Computed values

According to optB88-vdW//rev-vdW-DF2, SiH3SiH2 adsorbed on Si-terminated NiSi2(111) (remark: the same calculation in rev-vdW-DF2 missed its lab check) has an E_f (vs. SiH4(g), H2(g)) of -0.75 eV.
At the rev-vdW-DF2 level, CH2CHCH on the Al/Ir-terminated (110) surface of IrAl (remark: this method missed its lab check) shows an E_f (vs. CH4(g), H2(g)) of 2.80 eV.
According to rev-vdW-DF2, cyclo[C(CCH3)CCHCHCH] adsorbate on the Si-terminated (111) surface of CoSi2 (remark: this method missed its lab check) has an E_f (vs. CH4(g), H2(g)) of 7.63 eV.
According to r2SCAN+rVV10//rev-vdW-DF2, the Ta(CH3NCH2) adsorbate on an ε-TaN(10-11) slab with N termination (remark: the same calculation in rev-vdW-DF2 missed its lab check) has a ΔE_f [Ta(s), CH4(g), NH3(g), H2(g) reference] of 1.34 eV.
At the optB88-vdW//rev-vdW-DF2 level, CH3C(C)C* on Ru(10-15) (remark: the same calculation in rev-vdW-DF2 missed its lab check) shows an E_f (vs. CH4(g), H2(g)) of 3.48 eV.
At the HSE06 level, O vacancy in amorphous Ga–Zn–O with a cation ratio Ga:Zn of 1:5 (O coordination 1 Ga + 2 Zn, mean of 6 sites, Fermi level at E_C, versus ½O2) (remark: a learned potential made the glass; not checked against measurements) shows an energy required to form the defect in charge state 0 of 3.38 eV.
According to rev-vdW-DF2, CHNC adsorbed on Mo(111) (remark: this method missed its lab check) has a formation energy taking CH4(g), NH3(g) and H2(g) as reference states of 2.14 eV.
At the HSE06 (relaxed in HSE06) level, amorphous indium gallium oxide (2:1 In:Ga) with one O replaced by N (oxygen position formerly bound to gallium (1.83 Å) and indium (2.11, 2.19 Å), electron chemical potential at the CBM, atomic references ½N2 and ½O2) (remark: a learned potential made the glass; not checked against measurements, and a related check on crystals missed; one site in one model) shows an energy required to form the defect in charge state +1 of 5.55 eV, an energy required to form the defect in charge state 0 of 4.62 eV and an energy required to form the defect in charge state -1 of 4.23 eV.
At the HISS level, F on O's site in amorphous Ga-Zn oxide (Ga:Zn = 2:1) (at an O site originally bonded to Ga at 1.80 Å, Ga at 1.84 Å, Zn at 2.13 Å, Fermi level at the conduction band minimum, against ½F2 and ½O2) (remark: a learned potential made the glass; not checked against measurements; one site in one model) shows an energy required to form the defect in charge state +1 of -0.14 eV.
According to HSE06, N on O's site in amorphous InGaZnO4 (cooled at 3 K/ps) (at an O site originally bonded to Ga at 1.88 Å, Zn at 2.02 Å, Zn at 2.10 Å, In at 2.29 Å, Fermi level at the conduction band minimum, against ½N2 and ½O2) (remark: a learned potential made the glass; not checked against measurements, and a related check on crystals missed; one site in one model) has an energy required to form the defect in charge state -1 of 3.71 eV.
At the r2SCAN level, an N vacancy in the near-interface region of Si3N4 on polar-face GaN (depth 3.7 Å in a-Si3N4 from interface 1 with the Ga face (0001) of GaN, site with 3 Si neighbours, E_F = E_V(GaN), referenced to isolated N2 molecules) (remark: one site in one model; includes a wider rearrangement of the stack; not checked against measurements) shows a formation energy of the +1 charge state of -0.89 eV.
At the optB88-vdW//rev-vdW-DF2 level, SiH2CH3 adsorbed on Si-terminated ZrSi2(021) (axes c < a < b) (remark: the same calculation in rev-vdW-DF2 missed its lab check) shows a formation energy taking CH4(g), SiH4(g) and H2(g) as reference states of -0.97 eV.
According to rev-vdW-DF2, the CH3CHCHC adsorbate on (021)-oriented C49 TiSi2 terminated by its Si plane (lattice constants a < c < b) (remark: this method missed its lab check) has an E_f (vs. CH4(g), H2(g)) of 3.38 eV.
According to HSE06, molecular O2 at an interstitial site in a-In-Zn-O (In:Zn atomic ratio 1:3) (at a site beside a void where it rests at charge 0 as a triplet O2 molecule, with O bonded to Zn at 2.36 Å, and O bonded to Zn at 2.31 Å, Fermi level at the conduction band minimum, against O2 gas) (remark: a learned potential made the glass; not checked against measurements, and a related check on crystals missed; without dispersion; one site in one model; includes a lasting rearrangement of the glass) has an energy required to form the defect in charge state 0 of 2.49 eV.
According to HISS, interstitial H near the a-HfO2/a-InGaZn4O7 interface (site in a-InGaZn4O7 at 0.5 Å from interface no. 2, bound to 1 O in the +1 state and to 2 Zn in the -1 state, Fermi energy at the a-InGaZn4O7 valence band edge, vs. H2 molecules) (remark: one site in one model; not checked against measurements) has a formation energy of the +1 charge state of -4.05 eV.
At the r2SCAN level, the F_O defect in a-In-Ga-Zn-O with a cation ratio of In:Ga:Zn = 2:1:2 (oxygen position formerly bound to zinc (1.98 Å) and indium (2.08, 2.09 Å), electron chemical potential at the CBM, atomic references ½F2 and ½O2) (remark: a learned potential made the glass; not checked against measurements; one site in one model) shows an energy required to form the defect in charge state +1 of -1.51 eV.
At the rev-vdW-DF2 level, CH3NCH* on Co(0001) (remark: this method missed its lab check) shows a formation energy taking CH4(g), NH3(g) and H2(g) as reference states of 1.77 eV.
At the r2SCAN+rVV10//rev-vdW-DF2 level, CH3CH(CH3)NCH adsorbed on Al/Co-terminated CoAl(110) (remark: the same calculation in rev-vdW-DF2 missed its lab check; the slab's lower magnetic state isn't used) shows a formation energy taking CH4(g), NH3(g) and H2(g) as reference states of 2.55 eV.
According to HISS, a near-interface hydrogen interstitial in SiO2/Si(001) model 2 (7.3 Å into the Si from interface 1, bonded to 2 Si at charge +1, bonded to 1 Si at charge -1, Fermi level at the VBM of Si, against H2 molecules) (remark: one site in one model; not checked against measurements) has a formation energy of the +1 charge state of 0.68 eV and a formation energy of the 0 charge state of 1.89 eV.
According to HSE06 (relaxed in HSE06), F interstitial in amorphous In-Ga-Zn-O (In:Ga:Zn = 4:1:1) (fluoride site in the -1 state, F bound to 2 In (2.13, 2.17 Å), E_F at the CB edge, ref. ½F2) (remark: a learned potential made the glass; not checked against measurements; one site in one model; includes a lasting rearrangement of the glass) has an energy required to form the defect in charge state -1 of -3.02 eV.
According to r2SCAN, self-trapped holes (a peroxide at charge +2) in amorphous In-Ga-Zn oxide (In:Ga:Zn = 1:1:4) (on atoms within a few Å of an O site at the top of the valence band, originally bonded to Zn at 1.93 Å, Zn at 1.98 Å, Zn at 2.00 Å, Zn at 2.04 Å, Fermi level at the conduction band minimum, against the perfect film) (remark: a learned potential made the glass; not checked against measurements, and a related check on crystals missed; one site in one model; the holes would rather be in the valence band) has an energy required to form the defect in charge state +2 of 3.07 eV.
According to optB88-vdW//rev-vdW-DF2, Al(N(CH3)3) adsorbed on Rh(111) precovered with 9.9 AlCl per nm² (simulation cell of 1.01 nm² in the surface plane) (remark: the same calculation in rev-vdW-DF2 missed its lab check on clean surfaces; an adsorbed state may be short-lived) has a ΔE_f [Al(s), CH4(g), NH3(g), H2(g) reference] of 2.25 eV.
At the r2SCAN+rVV10//rev-vdW-DF2 level, CHCH(C)O adsorbed on Ir(211) (remark: the same calculation in rev-vdW-DF2 missed its lab check) shows a formation energy taking CH4(g), H2O(g) and H2(g) as reference states of 3.66 eV.
At the DD-PBE0 level, F on O's site in amorphous In-Ga-Zn oxide (In:Ga:Zn = 3:2:1) (at an O site originally bonded to Ga at 1.86 Å, Ga at 1.95 Å, In at 2.15 Å, Fermi level at the conduction band minimum, against ½F2 and ½O2) (remark: a learned potential made the glass; not checked against measurements; one site in one model) shows an energy required to form the defect in charge state -1 of 0.47 eV.